Simulation summary

Hg2GeSiP4 [I-4] | HSE06 hybrid DFT | electronic permittivity 11.6 | refractive index 3.41 | birefringence 0.050 | reflectance below the gap 0.298 | electronic polarisability 32.4 Å³ per formula unit